Crystal & Space group & System & Functional & Remark & Result \\
\hline
amorphous SiO$_2$ surface at a coverage of 4.1 Si-CH$_3$ groups per nm² & - & C atom (in C2H5; bonded to 3 H and C) of reacted AlEt3 (split into C4H10Al (on O) and C2H5 (on Si)), coverage 0.69 per nm² & PBEsol ΔSCF on r2SCAN+rVV10 geometries & not checked against measurements; one small patch, and a learned potential made the glass; other products may be lower & E$_B$(C 1s) − E$_B$(C 1s of C bonded to 3 H and C in gaseous AlEt3) -0.38 eV \\
bare Ru(0001) surface & - & C atom (in C6H18HfN3; bonded to 3 H and N; C-N 1.45 Å; one of 5 alike) of the adsorbed product of the step Hf(NMe2)4 → Hf(NMe2)3* + NMe2*, coverage 0.99 per nm² & r2SCAN ΔSCF on r2SCAN+rVV10 geometries & not checked against measurements; the product may have lower forms; the hole is probably overscreened in this small cell; a charge-transfer final state, so the main line may lie higher & binding-energy shift ΔE$_B$ of the C 1s level from that of C bound to 3 H and N in gaseous Hf[N(CH3)2]4 after addition of the adsorbate-free surface's work function φ 0.49 eV; final-state (screening) part of the C 1s shift (relative to C bonded to 3 H and N in gaseous Hf(NMe2)4, after adding the adsorbate-free surface's work function) -1.46 eV \\
bare RuAl(110) & - & C atom (in C8H12Pt; bonded to 2 H and Pt, and to Ru of the surface) of reacted Pt(MeCp)Me3 (split into C8H12Pt (on Al and Ru), CH3 (on Al and Ru) and H (on Ru)), coverage 1.00 per nm² & PBEsol ΔSCF on r2SCAN+rVV10 geometries & not checked against measurements; other products may be lower & C 1s core-level shift with respect to C bound to 3 H and Pt in gaseous Pt(MeCp)Me3 after adding the adsorbate-free surface's work function -1.03 eV \\
hydroxylated α-Al$_2$O$_3$(0001) surface with 15.3 bridging OH groups per nm² & - & C atom (in C6H6N; bonded to H and 2 C; one of 5 alike) of the adsorbed product of the step OH* + aniline → NHPh* + H2O, coverage 0.73 per nm² & HSE06 ΔSCF on r2SCAN+rVV10 geometries & not checked against measurements; the product may have lower forms & core-level C 1s binding-energy shift (relative to C bonded to H and 2 C in gaseous aniline, 1.39 and 1.40 Å from its heavy neighbours) -1.49 eV \\
hydroxylated m-HfO$_2$(-111) slab with 2.3 singly coordinated and 2.3 bridge-bonded OH groups per nm² of surface & - & C atom (in C2H7N, which has no bond to the surface; bonded to 3 H and N; one of 2 alike) of reacted Zr(NMe2)4 (split into C6H18N3Zr (on Hf and O) and C2H7N (with H from the slab, with no bond to the surface)), coverage 0.76 per nm² & PBEsol ΔSCF on r2SCAN+rVV10 geometries & not checked against measurements; other products may be lower & C 1s binding energy shift with respect to C bound to 3 H and one N in gas-phase TDMAZr -0.24 eV \\
amorphous Si$_3$N$_4$ with areal densities of 4.3 × 10¹⁴ NH$_2$/cm² and 4.3 × 10¹⁴ NH/cm² & - & C atom (bonded to 3 H and N; C-N 1.46 Å) of intact adsorbed Hf(NMe2)4, coverage 0.86 per nm² & HSE06 ΔSCF on r2SCAN+rVV10 geometries & not checked against measurements; one small patch, and a learned potential made the glass; the surface is metastable, as it has a lower form; a bond of the surface opens & C 1s XPS chemical shift vs. C bonded to 3 H and one N in gaseous tetrakis(dimethylamido)hafnium -1.73 eV \\
O-covered Ir(111) (0.25 ML, fcc sites, 2×2) & - & C atom (bonded to H, 2 C and Co; one of 5 alike) of intact adsorbed CoCp(CO)2, coverage 0.98 per nm² & RPBE ΔSCF on r2SCAN+rVV10 geometries & not checked against measurements; partly dissociated, with a bond stretched by over 18%; at best metastable, as a reacted form is lower; a bond of the surface opens & core-level C 1s binding-energy shift (relative to C bonded to H, 2 C and Co in gaseous CoCp(CO)2, after adding the adsorbate-free surface's work function) -1.43 eV \\
4H-carborundum & - & B atom occupying a C lattice site, 4H polytype, charge -1, on the C site with 4 Si at 1.89 Å, atom: C with 4 Si at 1.86 to 1.90 Å, 3.1 Å from the defect & HSE06 ΔSCF on r2SCAN geometries & such values missed their lab check & C 1s binding energy shift with respect to the corresponding site in the pristine bulk -0.51 eV; C 1s core-level shift with respect to the site-averaged pristine bulk value -0.49 eV \\
Ge(100)-(2×1) with every dimer capped by one OH and one H, the OH groups aligned on one side of the row & - & C atom (in C3H9Si; bonded to 3 H and Si; one of 3 alike) of the adsorbed product of the step O-H* + SiMe3(NMe2) → O-SiMe3* + HNMe2, coverage 0.78 per nm² & r2SCAN ΔSCF on r2SCAN+rVV10 geometries & not checked against measurements; the product may have lower forms & shift in carbon 1s binding energy from its value for C bonded to 3 H and one Si in N,N-dimethyltrimethylsilylamine vapour -1.18 eV; initial-state term of the carbon 1s core-level shift (CLS), taking carbon bonded to 3 H and Si in an isolated (CH₃)₃SiN(CH₃)₂ molecule as zero 0.14 eV; C 1s binding energy shift due to final-state screening (reference: carbon attached to 3 H and one Si in an isolated SiMe3(NMe2) molecule) -1.32 eV \\
bare Si(100), with buckled dimers (p(2×2)) & - & C atom (bonded to 3 H and C; one of 2 alike) of intact adsorbed AlMe2(OiPr), coverage 0.85 per nm² & r2SCAN ΔSCF on r2SCAN+rVV10 geometries & not checked against measurements; at best metastable, as a reacted form is lower & C 1s binding energy shift relative to C bonded to 3 H and C in gas-phase AlMe2(OiPr) -0.51 eV; initial-state part of the C 1s shift (relative to C bonded to 3 H and C in gaseous AlMe2(OiPr)) 1.17 eV; final-state (screening) part of the C 1s shift (relative to C bonded to 3 H and C in gaseous AlMe2(OiPr)) -1.68 eV \\
pristine C54 TiSi$_2$(001) & - & C atom (bonded to H, C and N, and to Si of the surface) of intact adsorbed pyridine, coverage 0.64 per nm² & r2SCAN ΔSCF on r2SCAN+rVV10 geometries & not checked against measurements; the thin slab distorts; the surface is metastable, as it has a lower form & core-level C 1s binding-energy shift (relative to C bonded to H, N and C in gaseous pyridine, after adding the adsorbate-free surface's work function) -2.61 eV; initial-state part of the C 1s shift (relative to C bonded to H, N and C in gaseous pyridine, after adding the adsorbate-free surface's work function) 0.20 eV; final-state (screening) part of the C 1s shift (relative to C bonded to H, N and C in gaseous pyridine, after adding the adsorbate-free surface's work function) -2.81 eV \\
p(2×1)-O/Mo(110) (0.5 ML, threefold hollow) & - & C atom (bonded to 3 H and Ga, and to Mo of the surface) of intact adsorbed GaMe3, coverage 0.89 per nm² & PBEsol ΔSCF on r2SCAN+rVV10 geometries & not checked against measurements; at best metastable, as a reacted form is lower & ΔBE(C 1s) vs. C bonded to 3 H and Ga in GaMe3(g) (adsorbate-free surface work function added) -1.09 eV \\
amorphous InGaZnO$_4$ bearing 6.9 OH groups per square nanometer & - & C atom (bonded to 3 H and N; one of 6 alike) of intact adsorbed HfCp(NMe2)3, coverage 0.86 per nm² & HSE06 ΔSCF on r2SCAN+rVV10 geometries & not checked against measurements; one small patch, and a learned potential made the glass; the surface is metastable, as it has a lower form & XPS C 1s chemical shift referenced to C bonded to 3 H and one N in gaseous tris(dimethylamido)cyclopentadienylhafnium -0.33 eV \\
bare GaN(10-10) & - & C atom (in C4H12NSi; bonded to 3 H and N; one of 2 alike) of reacted SiMe3(NMe2) (split into C4H12NSi (on Ga and N) and CH3 (on Ga)), coverage 1.01 per nm² & r2SCAN ΔSCF on r2SCAN+rVV10 geometries & not checked against measurements; other products may be lower & shift in carbon 1s binding energy from its value for C bonded to 3 H and one N in N,N-dimethyltrimethylsilylamine vapour 0.11 eV; initial-state term of the carbon 1s core-level shift (CLS), taking carbon bonded to 3 H and N in an isolated (CH₃)₃SiN(CH₃)₂ molecule as zero 1.61 eV; C 1s binding energy shift due to final-state screening (reference: carbon attached to 3 H and one N in an isolated SiMe3(NMe2) molecule) -1.50 eV \\
AlN(10-10), with one NH2 on each top Al and one H on each top N & - & C atom (in C2H5Al; bonded to 2 H, C and Al) of the adsorbed product of the step N-H* + N-AlEt2* → (N)2AlEt* + C2H6 (earlier: AlEt3 monomer binds at N-H and loses Et as C2H6), coverage 1.08 per nm² & PBEsol ΔSCF on r2SCAN+rVV10 geometries & not checked against measurements; the product may have lower forms & C 1s BE shift from C bound to 2 H, C and Al in gas-phase TEAl -1.47 eV \\
C & Fd-3m & O on C's site next to Sn on C's site, charge 0, atom: C with 3 C at 1.49 to 1.56 Å and 1 Sn at 2.24 Å, 2.2 Å from the defect & HSE06 ΔSCF on r2SCAN geometries & such values missed their lab check & C 1s XPS chemical shift relative to the defect-free host -2.46 eV \\